Calculated properties

Compound & Space group & Functional & Theoretical optical absorption onset relative to E_g [eV] & Lowest photon energy with direct absorption coefficient α_dir ≥ 10 μm⁻¹ [eV] & Direct optical absorption coefficient α at λ = 589 nm [per μm] & Ideal PCE at 0.5 μm absorber thickness (direct transitions only) [%] \\
\hline
BiCa4SbS & Cmcm, orthorhombic & r2SCAN shifted to the HSE06 gap with spin–orbit coupling & 0.34 & 1.86 & 16 & 24.2 \\
C14H32I4P2Se2 & P-1, triclinic & r2SCAN+rVV10 shifted to the HSE06 gap & 0.62 & 3.46 & 0.00 & 2.8 \\
francium gold bromide Fr2AuBr7 & I4/mmm, tetragonal & r2SCAN+rVV10 shifted to the HSE06 gap & 0.09 & 2.11 & 9.6 & 20.9 \\
SrAgSe2O6 & C2/c, monoclinic & r2SCAN shifted to the HSE06 gap & 0.04 & 2.28 & 0.00 & 7.8 \\
magnesium cobalt chromium oxide Mg30CoCrO32 & P4/mmm, tetragonal & r2SCAN+U shifted to the HSE06 gap & 0.77 & 6.43 & 0.00 & 3.0 \\
sodium uranium tin selenide Na2USnSe4 & P2/m, monoclinic & r2SCAN+rVV10 shifted to the HSE06 gap & 0.34 & 2.21 & 5.6 & 21.1 \\
potassium sodium uranium bromide K2NaUBr8 & P2/m, monoclinic & r2SCAN+U shifted to the HSE06 gap & 0.07 & 3.05 & 7.5 & 24.0 \\
CuC2NH2Br & P-1, triclinic & r2SCAN+rVV10 shifted to the HSE06 gap & 0.36 & 2.58 & 0.00 & 11.5 \\